First-principles data

A sheet of trigonal HfSSe (P-3m1) (1L) was studied in PBE0@PBE, where its ionization potential equals 6.52 eV.